NiBe [Pm-3m] / PBE / mass per unit volume: 6.310 g/cc / nearest-neighbor distance averaged over all atoms: 2.262 Å / lattice parameter a: 2.612 Å / mean bond length between the Be site and its 8 nearest neighbours: 2.262 Å; vs experiment: density 6.252 g/cm³ (X-ray density), a = 2.61 Å (B2)
Fe5Mn3 [Im-3m] / PBE / mass per unit volume: 8.170 g/cc / nearest-neighbor distance averaged over all atoms: 2.447 Å / lattice parameter a: 5.651 Å / mean bond length between the Mn site and its 8 nearest neighbours: 2.447 Å
molybdenum phosphide (MoP) [#109] / PBE / mass per unit volume: 7.229 g/cc / nearest-neighbor distance averaged over all atoms: 2.460 Å / lattice parameter a: 3.222 Å / c lattice constant: 11.23 Å / mean bond length between the Mo site and its 6 nearest neighbours: 2.465 Å; vs experiment: MoP (P-6m2): density 7.34 g/cm³
ScTiAl2O6 [#164] / PBEsol / mass per unit volume: 3.992 g/cc / nearest-neighbor distance averaged over all atoms: 1.905 Å / lattice parameter a: 3.158 Å / c lattice constant: 11.69 Å / mean bond length between the Ti site and its 6 nearest neighbours: 2.088 Å
PbAl2CGe [#156] / PBE / mass per unit volume: 5.955 g/cc / lattice parameter a: 3.416 Å
CrCoAs2 [Pmc21] / PBEsol / mass per unit volume: 7.997 g/cc / nearest-neighbor distance averaged over all atoms: 2.341 Å / lattice parameter a: 3.370 Å / b-axis lattice constant: 5.956 Å / c lattice constant: 5.395 Å / mean bond length between the Co site and its 6 nearest neighbours: 2.393 Å
Ga2AlP3 [#156] / PBEsol / mass per unit volume: 3.548 g/cc / nearest-neighbor distance averaged over all atoms: 2.358 Å / lattice parameter a: 3.854 Å / c lattice constant: 9.437 Å / mean bond length between the P site and its 4 nearest neighbours: 2.360 Å
RuRh [#166] / PBEsol / mass per unit volume: 12.62 g/cc / nearest-neighbor distance averaged over all atoms: 2.646 Å / lattice parameter a: 2.667 Å / c lattice constant: 26.15 Å / mean bond length between the Rh site and its 12 nearest neighbours: 2.679 Å
RuCo [#166] / PBEsol / mass per unit volume: 11.12 g/cc / nearest-neighbor distance averaged over all atoms: 2.549 Å / lattice parameter a: 2.583 Å / c lattice constant: 12.41 Å / shortest Ru nearest-neighbor distance: 2.549 Å
In3Al3N4P2 [#8] / PBEsol / mass per unit volume: 4.862 g/cc / nearest-neighbor distance averaged over all atoms: 2.058 Å / lattice parameter a: 13.05 Å / b-axis lattice constant: 3.439 Å / c lattice constant: 8.584 Å / cell angle beta (conventional cell): 105.5 degrees
zirconium germanate (ZrGeO4) [#125] / PBEsol / mass per unit volume: 6.148 g/cc / nearest-neighbor distance averaged over all atoms: 1.870 Å / lattice parameter a: 5.111 Å / c lattice constant: 4.711 Å / mean bond length between the Zr site and its 6 nearest neighbours: 2.194 Å
CsCl-type RuTi / PBEsol / mass per unit volume: 8.769 g/cc / nearest-neighbor distance averaged over all atoms: 2.636 Å / lattice parameter a: 3.044 Å / mean bond length between the Ti site and its 8 nearest neighbours: 2.636 Å; vs experiment: a = 3.06 Å (CsCl type)
NaLiMn4S8 [F-43m], +1% biaxial strain in the (110) plane / PBEsol / mass per unit volume: 3.437 g/cc / nearest-neighbor distance averaged over all atoms: 2.337 Å / smallest first-neighbour distance of sodium: 2.472 Å / maximum distance from Na to its first-shell neighbors: 2.485 Å / lattice strain perpendicular to the (110) planes: -1.192 %
Pb2ZrSnO6 [P4mm] / PBEsol / mass per unit volume: 8.493 g/cc / nearest-neighbor distance averaged over all atoms: 2.141 Å / lattice parameter a: 4.121 Å / c lattice constant: 8.294 Å / average Sn-site bond length (first coordination sphere): 1.988 Å
cubic cobalt(II,III) oxide / PBE (remark: not the ground state) / mass per unit volume: 6.019 g/cc / nearest-neighbor distance averaged over all atoms: 1.928 Å / lattice parameter a: 8.100 Å / average Co-site bond length (first coordination sphere): 1.929 Å; vs experiment: density 6.17 g/cm³ (spinel, X-ray density), a = 8.084 Å (spinel)
SiC [P-6m2] / PBE / mass per unit volume: 3.005 g/cc / nearest-neighbor distance averaged over all atoms: 1.769 Å / lattice parameter a: 3.084 Å / c lattice constant: 5.378 Å / mean bond length between the C site and its 4 nearest neighbours: 1.837 Å; vs experiment: SiC (4-layer polytype, P63mc): density 3.2 g/cm³ (ceramic, sintered, mixed 4H/6H, powder with 1.69 wt% O)
zirconium nitride (ZrN) [#216] / LDA / mass per unit volume: 5.941 g/cc / nearest-neighbor distance averaged over all atoms: 2.122 Å / lattice parameter a: 4.900 Å / shortest Zr nearest-neighbor distance: 2.122 Å; vs experiment: ZrN (Fm-3m): density 7.1 g/cm³ (listed as bulk density)
LaPtCdCu [F-43m] / PBEsol / mass per unit volume: 10.51 g/cc / nearest-neighbor distance averaged over all atoms: 2.969 Å / lattice parameter a: 6.857 Å / mean bond length between the Pt site and its 8 nearest neighbours: 2.969 Å
La3Tl [#221], -1.2% (001) biaxial strain / r2SCAN / mass per unit volume: 8.004 g/cc / nearest-neighbor distance averaged over all atoms: 3.541 Å / smallest first-neighbour distance of thallium: 3.541 Å / maximum distance from Tl to its first-shell neighbors: 3.587 Å / lattice strain perpendicular to the (001) planes: 1.352 %
V7WCN5 [#38] / PBE / mass per unit volume: 7.387 g/cc / nearest-neighbor distance averaged over all atoms: 2.021 Å / lattice parameter a: 5.870 Å / b-axis lattice constant: 5.830 Å / c lattice constant: 8.177 Å / average V-site bond length (first coordination sphere): 2.053 Å
FeCuSi4 [#166] / PBE / mass per unit volume: 4.671 g/cc / nearest-neighbor distance averaged over all atoms: 2.314 Å / lattice parameter a: 3.864 Å / c lattice constant: 19.12 Å / mean bond length between the Cu site and its 8 nearest neighbours: 2.435 Å
Mg7Ta [#225], +1% strain applied along the [001] axis / PBE / mass per unit volume: 3.450 g/cc / nearest-neighbor distance averaged over all atoms: 3.089 Å / smallest first-neighbour distance of magnesium: 3.089 Å / maximum distance from Mg to its first-shell neighbors: 3.110 Å / mean strain normal to the load axis: -0.376 %
B2 RhMg / PBEsol / mass per unit volume: 7.202 g/cc / nearest-neighbor distance averaged over all atoms: 2.671 Å / lattice parameter a: 3.084 Å / mean bond length between the Mg site and its 8 nearest neighbours: 2.671 Å; vs experiment: a = 3.099 Å (CsCl type, 298 K)
NbMnFe4 [#186] / PBEsol / mass per unit volume: 8.652 g/cc / nearest-neighbor distance averaged over all atoms: 2.425 Å / lattice parameter a: 4.661 Å / c lattice constant: 7.572 Å / mean bond length between the Nb site and its 16 nearest neighbours: 2.758 Å